Calculated properties

Compound; Symmetry; System; Theory; Result; experimental value
triclinic ordered Ga0.6Al0.4P0.2As0.8; P1; -; r2SCAN; "lattice parameter along the a axis 3.980 angstrom; unit-cell edge length b 5.627 angstrom; lattice constant c 10.53 angstrom"; -
orthorhombic CrIr; Pmma; -; PBEsol; "lattice parameter along the a axis 4.169 angstrom; unit-cell edge length b 2.660 angstrom; lattice constant c 4.565 angstrom; density 16.02 g cm⁻³; mean nearest-neighbour distance 2.562 angstrom; minimum nearest-neighbour distance 2.560 angstrom"; -
monoclinic Ga4Al3As7; C2; -; PBEsol; "lattice parameter along the a axis 12.69 angstrom; unit-cell edge length b 5.671 angstrom; lattice constant c 8.968 angstrom"; -
β-Nb2C; -; Rh replacing Nb, 1 in every 18 substituted; r2SCAN; "lattice parameter along the a axis 5.402 angstrom; lattice constant c 4.944 angstrom; mean dopant-site bond length (CN = 3) 2.154 angstrom; relative change in volume per atom -1.129 %"; -
La2CuSbS5; Ima2; P substituting for Sb, 1 in 4; r2SCAN; "lattice parameter along the a axis 13.26 angstrom; unit-cell edge length b 7.599 angstrom; lattice constant c 7.727 angstrom; mean dopant-site bond length (CN = 4) 2.411 angstrom; relative change in volume per atom -0.158 %"; -
rhombohedral ordered In1.5Ga0.5O3; R-3; Sn replacing Ga (site 1 of 2), 1 in every 4 substituted; PBEsol; "lattice parameter along the a axis 9.001 angstrom; lattice constant c 10.75 angstrom; mean dopant-site bond length (CN = 6) 2.064 angstrom; relative change in volume per atom 2.704 %"; -
Nb3MoRu2; -; slab model of the (010) surface, ~13 Å thick ({110} of the parent cubic lattice); PBEsol; "lattice parameter along the a axis 3.171 angstrom; unit-cell edge length b 4.445 angstrom; mean nearest-neighbour distance 2.678 angstrom; geometric thickness (center to center of the outermost atoms) 11.18 angstrom"; -
monoclinic ordered Cd0.5Hg0.5Te; Cm; -; PBEsol; "lattice parameter along the a axis 7.965 angstrom; unit-cell edge length b 4.607 angstrom; lattice constant c 15.09 angstrom; density 6.818 g cm⁻³; mean nearest-neighbour distance 2.820 angstrom; average distance between Cd and its 4 nearest neighbours 2.819 angstrom"; -
cubic V15Ru; Pm-3m; -; r2SCAN; lattice parameter along the a axis 5.956 angstrom; -
monoclinic ordered In0.375Ga0.375Al0.25Sb; Cm; Pb replacing Ga (site 1 of 3), 1 in every 9 substituted; r2SCAN; "lattice parameter along the a axis 7.776 angstrom; unit-cell edge length b 4.489 angstrom; lattice constant c 29.33 angstrom; mean dopant-site bond length (CN = 4) 2.946 angstrom; relative change in volume per atom 1.768 %"; -
orthorhombic Sc2CuSi3; Fmmm; Pt replacing Cu, 1 in every 6 substituted; r2SCAN; "lattice parameter along the a axis 7.488 angstrom; unit-cell edge length b 7.829 angstrom; lattice constant c 13.59 angstrom; mean dopant-site bond length (CN = 3) 2.282 angstrom; relative change in volume per atom 1.094 %"; -
monoclinic Ti3Ni4Ge2Si2; C2/m; Zn replacing Ni, 1 in every 12 substituted; r2SCAN; "lattice parameter along the a axis 7.369 angstrom; unit-cell edge length b 12.35 angstrom; lattice constant c 3.738 angstrom; mean dopant-site bond length (CN = 10) 2.563 angstrom; relative change in volume per atom 1.094 %"; -
cubic NbRhNi4; F-43m; Pd replacing Rh, 1 in every 4 substituted; r2SCAN; "lattice parameter along the a axis 6.606 angstrom; mean dopant-site bond length (CN = 16) 2.779 angstrom; relative change in volume per atom 0.352 %"; -
rhombohedral YTl2InBr6; R3; Pb replacing Tl (site 2 of 2), 1 in every 6 substituted; PBEsol; "lattice parameter along the a axis 8.115 angstrom; lattice constant c 18.65 angstrom; mean dopant-site bond length (CN = 6) 3.141 angstrom; relative change in volume per atom -4.141 %"; -
tetragonal Mo2IrCo; P4/mmm; -; r2SCAN; "lattice parameter along the a axis 2.699 angstrom; lattice constant c 7.552 angstrom"; -
cubic CsK2Sb; Fm-3m; -; HSE06; "lattice parameter along the a axis 8.685 angstrom; density 3.375 g cm⁻³; mean nearest-neighbour distance 3.761 angstrom; minimum nearest-neighbour distance 3.761 angstrom"; a = 8.61 Å (DO3 type, cubic)